rock-salt MgO, substitutional Se impurity at the O site, neutral, 1e20 defects/cm³
functional: r2SCAN + T-matrix and Boltzmann transport
remark: this method missed its lab check
κL at 200 K: 54.0 W/m·K
κL at 400 K: 28.8 W/m·K
κL at 600 K: 19.6 W/m·K

alpha-Al2O3 (space group R-3c), interstitial As, charge +3, no free-carrier scattering, 1e20 defects/cm³, averaged over directions
functional: r2SCAN + T-matrix and Boltzmann transport
remark: this method missed its lab check on dopants that give free carriers; the defect's scattering is probably a little low
κL at 200 K: 41.1 W/m·K
κL at 400 K: 19.5 W/m·K
κL at 600 K: 13.8 W/m·K

zinc-blende AlAs, substitutional P impurity at the As site, neutral, 1e20 defects/cm³
functional: r2SCAN + T-matrix and Boltzmann transport
remark: this method missed its lab check
κL at 200 K: 93.9 W/m·K
κL at 400 K: 48.6 W/m·K
κL at 600 K: 32.0 W/m·K

4H-SiC, substitutional Pt impurity at the Si site, 4H polytype, hexagonal (h) Si site, charge -1, 3 unpaired electrons, no free-carrier scattering, 1e20 defects/cm³, averaged over directions
functional: PBEsol (partly with r2SCAN force constants) + T-matrix and Boltzmann transport
remark: the same calculation in r2SCAN missed its lab check on dopants that give free carriers; the defect's scattering is probably a little low; leaves out scattering by the defect's spin or reorientation; from a small supercell, whose images affect the defect strongly
κL at 200 K: 166 W/m·K
κL at 400 K: 105 W/m·K
κL at 600 K: 78.6 W/m·K

cubic diamond (C), substitutional La dopant, charge -1, no free-carrier scattering, 1e20 defects/cm³
functional: r2SCAN + T-matrix and Boltzmann transport
remark: this method missed its lab check on dopants that give free carriers
κL at 200 K: 455 W/m·K
κL at 400 K: 359 W/m·K
κL at 600 K: 334 W/m·K

diamond cubic Si, Al interstitial defect, charge +1, no free-carrier scattering, 1e20 defects/cm³
functional: HSE06 (partly with r2SCAN force constants) + T-matrix and Boltzmann transport
remark: the same calculation in r2SCAN missed its lab check on dopants that give free carriers; from a small supercell, whose images affect the defect strongly
κL at 200 K: 180 W/m·K
κL at 400 K: 83.8 W/m·K
κL at 600 K: 56.1 W/m·K

wurtzite AlN, Si interstitial defect, charge +4, no free-carrier scattering, 1e20 defects/cm³, averaged over directions
functional: HSE06 (partly with r2SCAN force constants) + T-matrix and Boltzmann transport
remark: the same calculation in r2SCAN missed its lab check on dopants that give free carriers; the defect's scattering is probably a little low; rough, as an atom is too loosely held to be harmonic
κL at 200 K: 139 W/m·K
κL at 400 K: 86.4 W/m·K
κL at 600 K: 65.7 W/m·K

bixbyite In2O3 (space group Ia-3, no. 206), substitutional N impurity at the O site, charge +3, 2 unpaired electrons, N relaxed off the site, no free-carrier scattering, 1e20 defects/cm³
functional: r2SCAN + T-matrix and Boltzmann transport
remark: this method missed its lab check on dopants that give free carriers; the defect's scattering is probably a little low; leaves out scattering by the defect's spin or reorientation; rough, as an atom is too loosely held to be harmonic
κL at 200 K: 11.7 W/m·K
κL at 400 K: 6.77 W/m·K
κL at 600 K: 5.00 W/m·K

cubic BAs (space group F-43m), Al on B's site, neutral, 1e20 defects/cm³
functional: r2SCAN + T-matrix and Boltzmann transport
remark: this method missed its lab check
κL at 200 K: 262 W/m·K
κL at 400 K: 160 W/m·K
κL at 600 K: 123 W/m·K

Ga1 In1 O4 Zn1 (space group R3m, no. 160), O vacancy, ordered model, (3 Ga + 1 Zn)-coordinated O site, neutral, 1e20 defects/cm³, averaged over directions
functional: PBEsol (partly with r2SCAN force constants) + T-matrix and Boltzmann transport
remark: the same calculation in r2SCAN missed its lab check; the real, disordered material conducts heat much less well; a lower structure may have been missed; this charge state may not be the stable one
κL at 200 K: 32.0 W/m·K
κL at 400 K: 14.3 W/m·K
κL at 600 K: 9.21 W/m·K

diamond-cubic Ge (space group Fd-3m), Li on Ge's site, charge -1, 2 unpaired electrons, no free-carrier scattering, 1e20 defects/cm³
functional: HSE06 (partly with r2SCAN force constants) + T-matrix and Boltzmann transport
remark: the same calculation in r2SCAN missed its lab check on dopants that give free carriers; leaves out scattering by the defect's spin or reorientation; rough, as its electronic state depends on the k-points; rough, as an atom is too loosely held to be harmonic
κL at 200 K: 31.3 W/m·K
κL at 400 K: 20.3 W/m·K
κL at 600 K: 15.4 W/m·K

zinc-blende GaAs (space group F-43m, no. 216), substitutional Li impurity at the Ga site, charge -2, no free-carrier scattering, 1e20 defects/cm³
functional: r2SCAN + T-matrix and Boltzmann transport
remark: this method missed its lab check on dopants that give free carriers; the defect's scattering is probably a little low; the change in the bonds probably reaches beyond the atoms calculated
κL at 200 K: 32.9 W/m·K
κL at 400 K: 19.2 W/m·K
κL at 600 K: 13.6 W/m·K

c-BN, substitutional Ta impurity at the B site, charge +2, no free-carrier scattering, 1e20 defects/cm³
functional: PBEsol (partly with r2SCAN force constants) + T-matrix and Boltzmann transport
remark: the same calculation in r2SCAN missed its lab check on dopants that give free carriers; the defect's scattering is probably a little low; from a small supercell, whose images affect the defect strongly
κL at 200 K: 259 W/m·K
κL at 400 K: 247 W/m·K
κL at 600 K: 226 W/m·K

c-BP, substitutional Hf impurity at the B site, charge +1, Hf relaxed off the site, no free-carrier scattering, 1e20 defects/cm³
functional: PBEsol (partly with r2SCAN force constants) + T-matrix and Boltzmann transport
remark: the same calculation in r2SCAN missed its lab check on dopants that give free carriers; from a small supercell, whose images affect the defect strongly
κL at 200 K: 132 W/m·K
κL at 400 K: 80.5 W/m·K
κL at 600 K: 63.3 W/m·K

cubic InP (space group F-43m, no. 216), substitutional Ag impurity at the In site, charge -2, no free-carrier scattering, 1e20 defects/cm³
functional: PBEsol (partly with r2SCAN force constants) + T-matrix and Boltzmann transport
remark: the same calculation in r2SCAN missed its lab check on dopants that give free carriers; the defect's scattering is probably a little low; the change in the bonds probably reaches beyond the atoms calculated
κL at 200 K: 40.4 W/m·K
κL at 400 K: 21.0 W/m·K
κL at 600 K: 13.6 W/m·K

zinc-blende InAs (space group F-43m, no. 216), As vacancy, charge +1, no free-carrier scattering, 1e20 defects/cm³
functional: HSE06 (partly with r2SCAN force constants) + T-matrix and Boltzmann transport
remark: the same calculation in r2SCAN missed its lab check on dopants that give free carriers; the defect's scattering is probably a little low; a lower structure may have been missed; this charge state may not be the stable one
κL at 200 K: 12.0 W/m·K
κL at 400 K: 7.37 W/m·K
κL at 600 K: 5.42 W/m·K

zinc-blende GaP, P vacancy, charge +3, no free-carrier scattering, 1e20 defects/cm³
functional: HSE06 (partly with r2SCAN force constants) + T-matrix and Boltzmann transport
remark: the same calculation in r2SCAN missed its lab check on dopants that give free carriers; the defect's scattering is probably a little low; a lower structure may have been missed; this charge state may not be the stable one
κL at 200 K: 39.4 W/m·K
κL at 400 K: 23.4 W/m·K
κL at 600 K: 17.4 W/m·K

AlSb (space group F-43m), B on Sb's site, charge -2, no free-carrier scattering, 1e20 defects/cm³
functional: PBEsol (partly with r2SCAN force constants) + T-matrix and Boltzmann transport
remark: the same calculation in r2SCAN missed its lab check on dopants that give free carriers; the defect's scattering is probably a little low
κL at 200 K: 30.5 W/m·K
κL at 400 K: 17.0 W/m·K
κL at 600 K: 11.7 W/m·K

zinc-blende GeSi (space group F-43m, no. 216), Al interstitial defect, ordered model, charge +1, no free-carrier scattering, 1e20 defects/cm³
functional: r2SCAN + T-matrix and Boltzmann transport
remark: this method missed its lab check on dopants that give free carriers; the real, disordered material conducts heat much less well
κL at 200 K: 100 W/m·K
κL at 400 K: 55.8 W/m·K
κL at 600 K: 40.3 W/m·K

monoclinic HfO2 (space group P21/c), Y on Hf's site, charge -1, no free-carrier scattering, 1e20 defects/cm³, averaged over directions
functional: r2SCAN + T-matrix and Boltzmann transport
remark: this method missed its lab check on dopants that give free carriers; the defect's scattering is probably a little low; the host's anharmonic force constants fit less well than usual
κL at 200 K: 19.3 W/m·K
κL at 400 K: 9.06 W/m·K
κL at 600 K: 6.13 W/m·K

rutile SnO2 (space group P42/mnm, no. 136), substitutional vanadium impurity at the Sn site, charge +1, no free-carrier scattering, 1e20 defects/cm³, averaged over directions
functional: r2SCAN + T-matrix and Boltzmann transport
remark: this method missed its lab check on dopants that give free carriers; the defect's scattering is probably a little low; the change in the bonds probably reaches beyond the atoms calculated
κL at 200 K: 54.9 W/m·K
κL at 400 K: 27.3 W/m·K
κL at 600 K: 18.2 W/m·K

rutile GeO2 (space group P42/mnm), Sn on Ge's site, neutral, 1e20 defects/cm³, averaged over directions
functional: HSE06 (partly with r2SCAN force constants) + T-matrix and Boltzmann transport
remark: the same calculation in r2SCAN missed its lab check
κL at 200 K: 75.4 W/m·K
κL at 400 K: 32.9 W/m·K
κL at 600 K: 21.3 W/m·K

wurtzite GaN (space group P63mc, no. 186), substitutional Pb impurity at the Ga site, charge +1, no free-carrier scattering, 1e20 defects/cm³, averaged over directions
functional: r2SCAN + T-matrix and Boltzmann transport
remark: this method missed its lab check on dopants that give free carriers; the defect's scattering is probably a little low
κL at 200 K: 131 W/m·K
κL at 400 K: 80.4 W/m·K
κL at 600 K: 60.0 W/m·K

alpha-Ga2O3 (space group R-3c, no. 167), substitutional H impurity at the O site, charge +1, no free-carrier scattering, 1e20 defects/cm³, averaged over directions
functional: r2SCAN + T-matrix and Boltzmann transport
remark: this method missed its lab check on dopants that give free carriers; the defect's scattering is probably a little low
κL at 200 K: 25.2 W/m·K
κL at 400 K: 11.2 W/m·K
κL at 600 K: 7.32 W/m·K

wurtzite BeO (space group P63mc, no. 186), substitutional H impurity at the O site, charge -1, H relaxed off the site, like an interstitial beside a vacancy, no free-carrier scattering, 1e20 defects/cm³, averaged over directions
functional: PBEsol (partly with r2SCAN force constants) + T-matrix and Boltzmann transport
remark: the same calculation in r2SCAN missed its lab check on dopants that give free carriers; the defect's scattering is probably a little low
κL at 200 K: 253 W/m·K
κL at 400 K: 134 W/m·K
κL at 600 K: 95.8 W/m·K

zinc-blende AlP, substitutional B impurity at the Al site, neutral, 1e20 defects/cm³
functional: r2SCAN + T-matrix and Boltzmann transport
remark: this method missed its lab check
κL at 200 K: 110 W/m·K
κL at 400 K: 52.6 W/m·K
κL at 600 K: 35.1 W/m·K